{"compound": "Zn3Au3Zr2", "space_group": "R3m, No. 160", "method": "r2SCAN", "remark": "metallic, and in good metals electrons carry most of the heat", "Pugh's ratio B/G": 5.84, "longitudinal acoustic velocity [km/s]": 3.79, "speed of sound (transverse waves) [km/s]": 1.41, "average elastic wave velocity v_m [km/s]": 1.61, "Debye temperature [K]": 185, "κ_L,min [W/m-K]": 0.55}
{"compound": "Y5ZrZn4", "space_group": "P4/mmm", "method": "r2SCAN", "distance between the nearest yttrium and zinc atoms [Å]": 3.07, "distance between the nearest yttrium and zirconium atoms [Å]": 3.39}
{"compound": "Bi3TeS2", "space_group": "P-3m1, No. 164", "method": "HSE06", "theoretical E_gap with SO coupling [eV]": 0.11}
{"compound": "Ni4ZnO5", "space_group": "Immm, No. 71", "method": "r2SCAN+U", "incompressibility [GPa]": 209}
{"compound": "Ga2GeS", "space_group": "I-42d, No. 122", "method": "r2SCAN", "incompressibility [GPa]": 65}
{"compound": "C4H6O2N2", "space_group": "P2_1/c, No. 14", "method": "r2SCAN+rVV10", "distance between the nearest hydrogen and nitrogen atoms [Å]": 1.03, "distance between the nearest carbon and hydrogen atoms [Å]": 1.09, "distance between the nearest carbon and oxygen atoms [Å]": 1.25}
{"compound": "V3CrGa2N2", "space_group": "P3m1", "method": "r2SCAN", "Bader partial charge averaged over V sites [e]": 1.17, "Bader partial charge averaged over Cr sites [e]": 1.07, "Bader partial charge averaged over Ga sites [e]": -0.62, "Bader partial charge averaged over N sites [e]": -1.67}
{"compound": "Cu5Pd6Zr", "space_group": "Cmmm, No. 65", "method": "r2SCAN", "(ρλ)_max (worst transport axis) [×10⁻¹⁶ Ω m²]": 18.8}
{"compound": "MgAcCsTe3", "space_group": "P2_1/m, No. 11", "method": "r2SCAN+rVV10", "5p-projected electron count per Cs site in the occupied bands": 6.0, "cesium 5p band centre (filled states only, valence band top at zero) [eV]": -7.98, "6d-projected electron count per Ac site in the occupied bands": 1.9, "5f-projected electron count per Ac site in the occupied bands": 0.4, "actinium 5f band centre (filled states only, valence band top at zero) [eV]": -1.81, "5s-projected electron count per Te site in the occupied bands": 1.8}
{"compound": "Rb8I3BrCl4", "space_group": "R-3m", "method": "r2SCAN+rVV10 shifted to the HSE06 gap", "RI (long-wavelength limit)": 1.63, "electronic contribution to the dielectric constant": 2.65, "refractive index n (λ = 589 nm)": 1.65, "zero-frequency electronic birefringence Δn(0)": 0.006, "double refraction for 589 nm light": 0.006, "Abbe number (ν_d)": 35}
{"compound": "YBa5", "space_group": "P4/mmm, No. 123", "method": "r2SCAN", "distance between the nearest barium and yttrium atoms [Å]": 3.97, "nearest-neighbour Ba–Ba distance [Å]": 4.32}
{"compound": "C7H5FN3S4", "space_group": "P-42_1m, No. 113", "method": "r2SCAN+rVV10", "distance between the nearest carbon and hydrogen atoms [Å]": 1.09, "distance between the nearest carbon and nitrogen atoms [Å]": 1.31, "distance between the nearest carbon and fluorine atoms [Å]": 1.34, "nearest-neighbour C–C distance [Å]": 1.38, "distance between the nearest nitrogen and sulfur atoms [Å]": 1.65, "distance between the nearest carbon and sulfur atoms [Å]": 1.73}